Relaxed structures from a DFT study of an As vacancy near the interface of Al2O3 on cation-terminated In0.5Ga0.5As(001)

They can include metastable forms and reference structures, such as a clean host or a free molecule. Learned potentials proposed many of the starting structures, and made any amorphous part.

A periodic cell (Al58As47Ga28H2In28O98, charge -2, net moment 1 μB), relaxed in r2SCAN:
261
Lattice="11.849 0 0 0 11.7451 0 0.4268 0.5867 31.418" pbc="T T T"
In 6.526 5.63 0.025
In 0.474 0.119 0.067
Ga 9.1 3.14 0.1
O 7.862 10.585 0.136
Ga 2.673 3.324 0.261
In 11.436 6.596 0.276
In 6.129 0.066 0.463
Ga 2.906 9.176 0.85
Ga 8.97 9.271 0.855
As 4.378 4.758 1.521
As 7.641 1.825 1.651
As 10.245 4.719 1.665
As 7.517 7.477 1.749
As 1.669 1.683 1.832
As 1.539 7.484 1.827
As 10.539 10.789 1.878
As 4.408 10.641 2.005
In 11.881 3.229 3.14
In 5.912 3.277 3.09
Ga 9.008 0.375 3.226
Ga 3.084 6.096 3.198
Ga 8.865 6.087 3.254
In 5.982 8.975 3.298
In 0.064 9.126 3.326
Ga 2.988 0.355 3.407
As 1.663 4.661 4.637
As 7.614 10.563 4.622
As 4.44 1.811 4.72
As 10.284 1.852 4.715
As 7.497 4.648 4.697
As 4.308 7.603 4.731
As 10.272 7.588 4.676
As 1.661 10.56 4.799
In 11.907 6.142 6.144
Ga 8.928 9.095 6.142
In 6.009 0.257 6.154
In 11.86 0.326 6.183
Ga 3.01 3.236 6.165
Ga 8.895 3.243 6.198
In 5.939 6.145 6.191
Ga 2.994 9.086 6.245
As 1.635 1.787 7.623
As 7.556 1.755 7.647
As 10.279 4.705 7.628
As 7.535 7.659 7.608
As 4.383 10.565 7.637
As 10.265 10.568 7.615
As 4.34 4.685 7.652
As 1.607 7.618 7.66
Ga 2.99 0.294 9.087
Ga 8.92 0.288 9.12
In 5.952 3.226 9.135
In 11.875 3.236 9.129
Ga 2.965 6.136 9.127
Ga 8.897 6.187 9.084
In 5.941 9.089 9.146
In 11.849 9.115 9.124
As 1.583 10.627 10.548
As 4.362 1.724 10.56
As 10.279 1.757 10.579
As 1.606 4.701 10.603
As 7.528 4.748 10.565
As 4.326 7.598 10.57
As 10.247 7.63 10.558
As 7.541 10.577 10.573
Ga 2.986 3.168 12.029
Ga 8.928 3.288 12.021
Ga 2.903 9.08 11.968
Ga 8.874 9.086 12.045
In 5.985 0.313 12.091
In 11.868 0.332 12.132
In 5.9 6.156 12.124
In 11.828 6.181 12.082
As 4.304 10.515 13.382
As 7.581 1.856 13.494
As 4.271 4.639 13.518
As 7.536 7.628 13.545
As 1.552 7.704 13.502
As 10.226 10.552 13.494
As 1.588 1.856 13.578
As 10.295 4.664 13.551
Ga 2.959 11.974 14.827
Ga 8.985 0.392 14.947
Ga 2.547 5.862 14.928
In 5.866 9.119 14.944
In 5.917 3.24 15.012
Ga 8.978 6.164 15.024
In 11.67 8.999 15.047
In 0.336 3.674 15.229
As 4.351 7.37 16.246
As 4.47 1.474 16.32
As 1.574 10.537 16.287
As 7.401 10.795 16.283
As 10.48 1.73 16.442
As 7.644 4.554 16.5
As 10.344 7.418 16.666
Ga 8.727 9.087 17.392
Ga 2.902 8.853 17.498
Ga 3.141 2.915 17.711
In 6.361 6.462 17.709
In 2.093 5.418 17.915
In 0.434 0.444 17.981
Ga 8.916 2.819 17.982
O 1.606 7.525 18.146
In 6.112 0.379 18.279
O 7.335 8.166 18.343
O 1.7 2.023 18.625
O 7.886 1.486 18.926
O 4.516 3.225 19.011
O 3.243 9.802 18.973
H 9.584 3.725 19.054
O 8.803 10.107 19.078
O 3.563 5.92 19.52
O 4.382 0.652 19.616
Al 0.923 8.136 19.618
O 0.942 4.59 19.713
Al 7.301 9.277 19.725
Al 4.802 4.732 19.816
O 6.21 5.799 19.782
O 11.378 9.163 19.794
O 5.915 10.331 19.766
O 11.715 11.636 19.938
Al 1.262 2.9 20.077
Al 10.221 10.578 20.068
Al 4.163 10.704 20.096
Al 4.46 2.159 20.601
Al 8.085 1.439 20.733
O 11.875 6.992 20.679
O 11.564 2.458 20.813
O 2.275 8.215 20.831
O 6.351 2.146 20.946
Al 3.23 6.785 20.978
O 9.655 0.492 21.086
O 2.713 2.881 21.109
Al 0.574 5.453 21.174
O 7.288 8.191 21.182
Al 6.317 6.687 21.333
O 4.879 3.995 21.426
Al 10.967 8.37 21.436
Al 11.51 0.762 21.546
O 8.638 3.069 21.514
O 9.605 9.621 21.485
O 3.253 10.561 21.747
Al 10.377 3.24 21.916
Al 6.808 3.651 21.929
O 7.446 11.903 21.948
O 2.249 5.62 21.952
O 4.666 6.928 21.964
O 4.384 1.125 22.207
O 11.038 4.884 22.154
Al 2.191 9.207 22.319
O 1.312 0.889 22.367
Al 3.173 4.047 22.432
O 7.034 5.42 22.358
O 9.885 7.396 22.504
Al 8.491 8.579 22.525
O 0.38 9.082 22.512
Al 6.072 1.055 22.612
Al 9.069 11.458 22.778
Al 2.928 12.026 22.817
O 10.939 11.46 23.027
O 11.087 2.37 23.283
O 6.599 2.68 23.386
Al 10.364 5.983 23.417
O 2.905 8.079 23.549
O 1.681 3.733 23.595
O 4.223 4.751 23.703
O 8.59 9.966 23.713
Al 1.097 2.042 23.759
Al 3.847 6.55 23.776
Al 11.899 10.26 23.815
O 7.614 7.69 23.857
O 8.925 1.144 23.951
Al 7.391 5.97 24.024
O 1.88 10.357 24.025
O 9.047 5.165 24.232
O 2.853 1.272 24.345
O 11.801 6.342 24.407
O 6.251 12.186 24.392
Al 7.422 1.747 24.6
Al 1.237 5.088 24.705
O 5.284 6.801 24.756
Al 10.386 1.677 24.886
Al 2.455 8.971 25.016
Al 8.207 8.938 25.119
O 12.158 1.429 25.222
Al 5.11 4.691 25.239
O 2.668 5.943 25.235
O 11.081 9.567 25.218
O 6.877 4.81 25.251
O 6.392 9.544 25.416
O 9.51 7.582 25.564
Al 8.604 4.133 25.71
Al 11.444 7.767 25.667
O 10.293 3.349 25.795
Al 3.743 1.477 25.863
Al 5.431 8.154 25.891
Al 6.128 11.228 25.868
O 4.677 3.049 25.962
O 7.886 2.516 26.066
O 1.295 8.313 26.151
O 3.762 8.773 26.167
O 9.805 0.5 26.289
O 1.084 4.303 26.299
O 4.625 11.826 26.547
O 8.634 9.709 26.706
Al 10.336 10.505 26.684
Al 0.795 1.048 26.835
O 4.576 5.372 26.907
Al 2.663 5.117 27.001
O 11.191 6.578 27.037
O 2.446 1.505 27.116
Al 11.475 3.665 27.09
Al 9.425 6.658 27.056
O 6.617 7.475 27.081
O 12.149 11.174 27.059
O 6.994 12.055 27.223
O 8.78 5.044 27.252
Al 8.509 1.278 27.37
Al 2.635 8.116 27.546
Al 4.896 3.674 27.726
O 11.603 2.069 27.87
O 1.96 6.472 27.959
Al 7.667 8.841 28.035
Al 5.638 6.339 28.12
O 3.142 3.827 28.203
O 10.858 9.457 28.211
Al 12.154 6.22 28.438
O 4.203 7.587 28.366
O 6.095 9.711 28.449
Al 5.447 12.128 28.353
O 4.95 2.111 28.478
O 8.85 2.674 28.534
O 6.314 4.619 28.461
O 8.901 7.464 28.471
Al 0.397 10.422 28.618
Al 8.057 4.226 28.714
O 11.792 4.506 28.68
O 1.996 9.532 28.662
Al 3.115 1.973 28.754
O 9.26 12.062 28.842
O 3.742 11.913 29.142
Al 10.592 1.419 29.225
Al 5.213 8.569 29.423
Al 10.023 8.482 29.461
O 8.47 9.509 29.518
O 6.189 7.109 29.746
O 11.474 7.195 29.672
Al 3.05 10.481 29.748
O 11.778 11.777 29.715
Al 8.088 11.163 29.792
O 6.533 12.035 29.834
O 1.748 2.143 29.91
Al 0.664 3.545 30.021
O 8.346 4.757 30.428
O 10.916 2.687 30.565
O 4.192 9.38 30.577
H 4.129 3.25 30.703
O 1.506 4.668 31.065
O 10.46 8.801 31.188
O 2.142 10.78 31.222

A periodic cell (Al58As47Ga28H2In28O98, charge +3), relaxed in r2SCAN:
261
Lattice="11.849 0 0 0 11.7451 0 0.4268 0.5867 31.418" pbc="T T T"
In 0.487 0.133 0.016
Ga 9.112 3.136 0.083
O 7.878 10.597 0.132
Ga 2.654 3.323 0.223
In 11.47 6.58 0.249
In 6.142 0.061 0.453
Ga 2.92 9.17 0.827
Ga 8.987 9.274 0.817
As 4.397 4.742 1.519
As 7.67 1.803 1.664
As 10.272 4.712 1.661
As 7.553 7.455 1.732
As 1.701 1.658 1.82
As 1.572 7.46 1.825
As 10.562 10.781 1.869
As 4.433 10.619 2.008
In 0.053 3.202 3.11
In 5.937 3.261 3.071
Ga 9.036 0.349 3.231
Ga 3.12 6.074 3.2
Ga 8.899 6.067 3.243
In 6.015 8.942 3.268
In 0.09 9.102 3.295
Ga 3.015 0.331 3.399
As 1.691 4.617 4.636
As 7.642 10.519 4.629
As 4.467 1.791 4.719
As 10.32 1.831 4.725
As 7.537 4.616 4.695
As 4.349 7.588 4.742
As 10.3 7.574 4.676
As 1.692 10.521 4.795
In 6.041 0.222 6.144
In 0.091 6.104 6.129
In 11.897 0.288 6.171
Ga 3.041 3.194 6.181
Ga 8.928 3.215 6.209
In 5.988 6.118 6.184
Ga 8.96 9.058 6.165
Ga 3.033 9.057 6.257
As 1.674 1.725 7.649
As 4.382 4.659 7.648
As 10.312 4.684 7.644
As 7.582 7.605 7.644
As 10.309 10.539 7.63
As 7.59 1.708 7.655
As 1.646 7.57 7.657
As 4.418 10.547 7.66
Ga 8.958 0.24 9.136
Ga 3.038 0.253 9.145
In 5.983 3.18 9.127
In 11.905 3.186 9.121
Ga 3.017 6.099 9.13
Ga 8.948 6.139 9.137
In 11.882 9.05 9.118
In 5.975 9.043 9.156
As 4.378 1.745 10.616
As 10.322 1.717 10.601
As 1.641 4.665 10.595
As 7.55 4.684 10.595
As 4.373 7.535 10.599
As 10.328 7.568 10.614
As 1.65 10.505 10.576
As 7.578 10.527 10.587
Ga 8.936 3.212 12.035
Ga 2.958 8.957 12.047
Ga 8.926 9.03 12.047
In 11.935 0.229 12.084
In 6.028 0.29 12.073
Ga 3.017 3.235 12.075
In 11.949 6.126 12.135
In 5.947 6.096 12.168
As 4.353 10.47 13.35
As 7.588 1.819 13.534
As 10.299 10.485 13.476
As 1.695 1.764 13.558
As 10.293 4.673 13.56
As 7.616 7.555 13.553
As 4.29 4.646 13.664
As 1.621 7.589 13.677
Ga 8.996 0.282 14.889
In 11.614 2.884 14.899
In 5.961 9.102 14.865
Ga 3.027 11.855 14.854
In 5.956 3.215 15.11
Ga 9.004 6.147 15.137
In 11.656 8.924 15.11
Ga 2.975 6.112 15.219
As 1.529 10.557 16.245
As 7.563 10.63 16.216
As 4.662 1.247 16.285
As 4.522 7.599 16.431
As 10.349 1.466 16.632
As 7.657 4.559 16.563
As 10.401 7.357 16.772
Ga 2.885 9.01 17.548
Ga 8.83 9.06 17.544
In 6.467 6.492 17.822
In 1.921 5.635 17.863
Ga 8.902 2.878 18.05
O 1.565 7.755 18.129
In 0.51 12.056 18.128
Ga 3.494 1.93 18.178
In 6.413 11.972 18.178
O 7.376 8.228 18.445
O 1.682 2.033 18.576
O 7.908 1.524 18.948
O 3.15 10.1 18.928
O 4.443 3.299 18.971
H 9.698 3.76 19.034
O 8.751 10.249 19.099
O 3.462 5.975 19.423
O 4.184 0.843 19.597
O 0.921 4.659 19.571
Al 0.873 8.276 19.629
O 5.886 10.493 19.716
Al 4.702 4.789 19.792
O 6.13 5.845 19.796
O 11.298 9.265 19.763
Al 7.28 9.378 19.813
Al 1.245 2.968 20.027
O 11.709 11.709 20.034
Al 10.175 10.697 20.146
Al 4.109 10.863 20.121
O 11.833 7.066 20.599
Al 4.465 2.281 20.732
Al 8.055 1.49 20.784
O 11.548 2.553 20.755
O 2.267 8.306 20.775
O 6.327 2.204 20.94
Al 3.157 6.83 20.934
O 9.628 0.559 21.11
O 2.671 2.95 21.087
Al 0.507 5.509 21.083
O 7.193 8.273 21.223
O 4.822 4.046 21.404
Al 6.255 6.738 21.365
Al 10.909 8.422 21.422
O 8.611 3.132 21.492
O 9.529 9.658 21.472
Al 11.481 0.897 21.662
O 3.249 10.61 21.734
Al 10.353 3.31 21.888
Al 6.802 3.701 21.948
O 2.164 5.652 21.857
O 4.59 6.944 21.918
O 7.409 11.927 21.943
O 11.004 4.95 22.104
O 4.376 1.127 22.199
Al 2.173 9.254 22.309
O 1.317 0.947 22.379
Al 3.086 4.126 22.436
O 6.986 5.467 22.36
O 9.847 7.437 22.475
O 0.353 9.132 22.462
Al 8.452 8.62 22.557
Al 6.054 1.065 22.669
Al 9.032 11.503 22.826
Al 2.901 12.035 22.858
O 10.902 11.486 23.042
O 11.074 2.333 23.183
O 6.568 2.706 23.385
Al 10.333 6.036 23.412
O 2.875 8.11 23.521
O 1.638 3.794 23.587
O 4.182 4.792 23.685
O 8.569 10.007 23.732
Al 1.131 2.087 23.781
Al 3.824 6.594 23.808
Al 11.877 10.283 23.804
O 8.885 1.212 23.942
O 7.602 7.727 23.868
Al 7.343 6.016 24.044
O 1.878 10.397 23.977
O 9.015 5.199 24.204
O 6.237 0.472 24.412
O 2.853 1.317 24.352
O 11.779 6.388 24.385
Al 7.387 1.799 24.637
Al 1.208 5.147 24.718
O 5.301 6.835 24.723
Al 10.37 1.701 24.871
Al 2.447 9.006 25.001
Al 8.201 8.967 25.145
O 12.144 1.484 25.208
Al 5.093 4.68 25.221
O 6.858 4.815 25.237
O 2.653 5.996 25.224
O 11.07 9.591 25.204
O 6.393 9.57 25.424
O 9.501 7.606 25.561
O 10.296 3.382 25.743
Al 8.601 4.166 25.691
Al 11.434 7.803 25.666
Al 3.739 1.491 25.883
Al 5.435 8.176 25.891
Al 6.118 11.242 25.888
O 4.678 3.053 25.953
O 7.882 2.556 26.094
O 1.289 8.353 26.135
O 3.762 8.796 26.134
O 9.794 0.526 26.26
O 1.08 4.34 26.296
O 4.612 11.837 26.562
O 8.639 9.734 26.725
Al 10.332 10.533 26.685
Al 0.778 1.083 26.826
O 4.575 5.385 26.882
Al 2.665 5.143 27.003
O 11.193 6.598 27.02
O 12.132 11.207 27.038
O 2.432 1.525 27.119
Al 11.459 3.699 27.071
Al 9.427 6.674 27.052
O 6.635 7.489 27.068
O 8.797 5.051 27.243
O 6.983 12.086 27.226
Al 8.508 1.287 27.364
Al 2.639 8.147 27.528
Al 4.901 3.694 27.719
O 11.593 2.106 27.859
O 1.969 6.503 27.948
Al 5.648 6.351 28.096
Al 7.688 8.845 28.051
O 3.144 3.851 28.201
O 10.871 9.468 28.202
O 4.221 7.617 28.328
O 6.327 4.631 28.443
Al 12.162 6.242 28.415
Al 5.443 12.159 28.362
O 4.947 2.137 28.48
O 8.898 2.677 28.546
O 8.913 7.467 28.478
O 6.132 9.724 28.473
O 2.002 9.563 28.643
Al 0.401 10.45 28.595
Al 3.113 1.996 28.75
Al 8.07 4.226 28.697
O 11.789 4.533 28.671
O 9.258 12.056 28.816
Al 10.553 1.464 29.198
O 3.742 11.943 29.161
Al 5.22 8.579 29.412
Al 10.049 8.487 29.456
O 8.497 9.505 29.545
O 6.181 7.107 29.74
O 11.491 7.204 29.665
Al 3.052 10.497 29.737
O 11.774 11.812 29.694
Al 8.088 11.161 29.774
O 6.542 12.057 29.838
O 1.762 2.183 29.928
Al 0.653 3.571 30.005
O 8.345 4.744 30.431
O 10.917 2.704 30.57
O 4.193 9.387 30.567
H 4.16 3.304 30.695
O 1.481 4.681 31.09
O 10.494 8.791 31.197
O 2.146 10.779 31.228
In 6.97 6.207 31.404

A periodic cell (Al58As47Ga28H2In28O98, charge -2, net moment 1 μB), relaxed in r2SCAN:
261
Lattice="11.849 0 0 0 11.7451 0 0.4268 0.5867 31.418" pbc="T T T"
In 6.518 5.637 0.026
In 0.469 0.126 0.075
Ga 9.09 3.149 0.099
O 7.861 10.596 0.144
Ga 2.672 3.325 0.266
In 11.422 6.607 0.28
In 6.123 0.07 0.477
Ga 2.896 9.176 0.85
Ga 8.963 9.277 0.865
As 4.381 4.75 1.526
As 7.645 1.824 1.656
As 10.244 4.715 1.664
As 1.677 1.675 1.835
As 1.538 7.477 1.825
As 7.519 7.472 1.754
As 10.545 10.78 1.885
As 4.409 10.626 2.009
In 11.881 3.216 3.137
In 5.913 3.266 3.098
Ga 9.01 0.362 3.229
Ga 3.08 6.077 3.197
Ga 8.866 6.074 3.259
In 5.982 8.959 3.303
In 0.065 9.11 3.334
Ga 2.991 0.336 3.412
As 1.669 4.632 4.635
As 7.625 10.538 4.621
As 4.45 1.783 4.724
As 10.295 1.83 4.716
As 7.507 4.626 4.705
As 4.316 7.574 4.73
As 10.281 7.561 4.684
As 1.671 10.535 4.808
In 11.915 6.104 6.147
Ga 8.932 9.062 6.146
In 6.021 0.221 6.157
In 11.867 0.299 6.189
Ga 3.011 3.199 6.165
Ga 8.908 3.212 6.203
In 5.943 6.117 6.199
Ga 3.005 9.045 6.248
As 1.65 1.744 7.636
As 7.577 1.711 7.647
As 4.345 4.642 7.647
As 10.298 4.662 7.639
As 7.546 7.621 7.618
As 4.409 10.511 7.637
As 10.281 10.527 7.615
As 1.628 7.564 7.661
Ga 3.012 0.229 9.083
Ga 8.942 0.242 9.124
In 5.959 3.176 9.117
In 11.892 3.192 9.148
Ga 2.975 6.073 9.138
Ga 8.907 6.138 9.088
In 11.865 9.058 9.112
In 5.948 9.032 9.17
As 4.386 1.666 10.549
As 1.635 10.524 10.536
As 10.305 1.695 10.596
As 1.628 4.644 10.634
As 7.53 4.688 10.552
As 4.347 7.51 10.593
As 10.274 7.572 10.554
As 7.565 10.527 10.58
Ga 3.023 3.09 12.04
Ga 8.925 3.236 12.006
Ga 2.911 8.961 12.002
Ga 8.908 9.028 12.037
In 11.944 0.246 12.09
In 6.003 0.262 12.087
In 11.834 6.127 12.108
In 5.92 6.062 12.152
As 4.345 10.419 13.359
As 7.592 1.805 13.506
As 10.283 4.589 13.54
As 7.572 7.56 13.53
As 10.317 10.473 13.461
As 1.641 1.749 13.57
As 4.287 4.546 13.572
As 1.577 7.58 13.587
Ga 2.979 11.837 14.797
Ga 9.1 0.36 14.852
In 5.881 9.015 14.931
Ga 2.454 5.615 15.017
Ga 9.001 6.112 15.019
In 5.962 3.212 15.071
In 11.703 8.928 15.089
In 0.39 3.619 15.152
As 7.629 10.607 16.112
As 4.33 7.345 16.23
As 4.648 1.232 16.284
As 1.571 10.538 16.322
As 10.488 1.764 16.391
As 7.643 4.578 16.549
As 10.396 7.3 16.7
Ga 8.808 8.985 17.448
Ga 2.934 8.878 17.512
In 6.323 6.518 17.713
In 1.958 5.528 17.88
In 0.339 0.466 17.959
Ga 8.962 2.88 17.958
In 6.515 11.945 18.036
Ga 3.467 1.898 18.174
O 1.568 7.701 18.164
O 7.324 8.211 18.391
O 1.667 2.024 18.628
O 7.958 1.513 18.911
O 3.418 9.82 18.95
O 4.446 3.24 19.033
H 9.676 3.733 19.041
O 8.784 10.167 19.069
O 3.495 5.949 19.518
O 4.065 0.806 19.642
Al 0.878 8.208 19.643
O 0.92 4.624 19.736
Al 7.28 9.362 19.74
O 5.974 10.572 19.729
Al 4.734 4.764 19.79
O 6.154 5.829 19.775
O 11.313 9.206 19.818
O 11.703 11.664 19.94
Al 1.257 2.946 20.076
Al 10.19 10.634 20.087
Al 4.166 10.826 20.081
Al 8.078 1.469 20.727
Al 4.459 2.253 20.709
O 11.852 7.043 20.696
O 11.557 2.488 20.807
O 2.253 8.285 20.826
O 6.341 2.166 20.933
Al 3.193 6.839 20.966
O 9.649 0.529 21.087
O 2.687 2.933 21.151
Al 0.548 5.499 21.182
O 7.215 8.269 21.193
Al 6.276 6.726 21.321
O 4.867 4.029 21.421
Al 11.506 0.801 21.548
O 8.627 3.104 21.495
Al 10.93 8.418 21.456
O 9.553 9.675 21.5
O 3.26 10.609 21.74
Al 10.368 3.275 21.907
Al 6.806 3.687 21.915
O 7.447 11.926 21.946
O 2.218 5.684 21.969
O 4.631 6.966 21.959
O 4.403 1.136 22.217
O 11.01 4.924 22.155
O 7.016 5.463 22.343
Al 2.182 9.26 22.321
O 1.305 0.922 22.368
Al 3.121 4.114 22.454
O 9.843 7.438 22.504
Al 8.445 8.624 22.537
O 0.362 9.127 22.515
Al 6.088 1.074 22.627
Al 9.063 11.48 22.783
Al 2.92 12.062 22.822
O 10.929 11.494 23.026
O 11.078 2.401 23.274
O 6.604 2.709 23.372
Al 10.338 6.025 23.417
O 2.89 8.127 23.55
O 1.65 3.781 23.607
O 4.203 4.793 23.699
O 8.567 10.002 23.731
Al 1.086 2.081 23.758
Al 3.824 6.594 23.773
Al 11.889 10.3 23.822
O 8.918 1.178 23.946
O 7.587 7.723 23.864
Al 7.37 6.002 24.017
O 1.874 10.402 24.021
O 9.025 5.197 24.226
O 2.848 1.321 24.336
O 6.257 0.472 24.395
O 11.777 6.384 24.405
Al 7.42 1.785 24.602
Al 1.209 5.133 24.718
O 5.259 6.836 24.758
Al 10.376 1.71 24.884
Al 2.442 9.012 25.02
Al 8.19 8.966 25.131
O 12.149 1.456 25.217
Al 5.09 4.735 25.238
O 6.858 4.841 25.242
O 2.648 5.981 25.237
O 11.067 9.602 25.219
O 6.377 9.575 25.422
O 9.495 7.612 25.565
Al 8.59 4.167 25.708
Al 11.428 7.803 25.672
O 10.284 3.382 25.79
Al 3.735 1.513 25.862
Al 5.415 8.185 25.899
Al 6.121 11.259 25.872
O 4.665 3.085 25.954
O 7.875 2.551 26.068
O 1.281 8.348 26.149
O 3.748 8.81 26.169
O 9.793 0.531 26.285
O 1.066 4.339 26.307
O 4.616 11.859 26.538
O 8.623 9.739 26.713
Al 10.322 10.536 26.689
Al 0.785 1.076 26.832
O 4.561 5.403 26.907
Al 2.65 5.146 27.006
O 11.179 6.607 27.036
O 2.437 1.532 27.112
Al 11.458 3.692 27.096
Al 9.413 6.687 27.058
O 6.61 7.501 27.078
O 12.138 11.202 27.058
O 8.769 5.073 27.25
O 6.985 12.086 27.226
Al 8.502 1.307 27.374
Al 2.625 8.145 27.547
Al 4.886 3.701 27.722
O 11.59 2.092 27.865
O 1.948 6.502 27.959
Al 7.659 8.867 28.042
Al 5.632 6.364 28.119
O 3.133 3.853 28.201
O 10.851 9.479 28.208
Al 12.143 6.243 28.439
O 4.197 7.614 28.356
O 6.087 9.734 28.449
Al 5.443 12.154 28.36
O 4.942 2.136 28.469
O 8.838 2.7 28.528
O 6.305 4.644 28.453
O 8.891 7.489 28.473
Al 0.392 10.442 28.615
Al 8.047 4.249 28.713
O 11.783 4.529 28.686
O 1.991 9.558 28.659
Al 3.107 1.997 28.755
O 9.257 12.086 28.842
O 3.738 11.936 29.142
Al 10.597 1.432 29.229
Al 5.206 8.59 29.422
Al 10.017 8.504 29.464
O 8.466 9.535 29.518
O 6.18 7.129 29.745
O 11.465 7.217 29.673
Al 3.046 10.503 29.749
O 11.776 11.793 29.715
Al 8.088 11.189 29.8
O 6.532 12.059 29.84
O 1.735 2.157 29.902
Al 0.657 3.562 30.026
O 8.341 4.77 30.425
O 10.911 2.7 30.563
O 4.184 9.397 30.573
H 4.117 3.247 30.698
O 1.507 4.674 31.073
O 10.452 8.815 31.189
O 2.137 10.79 31.224
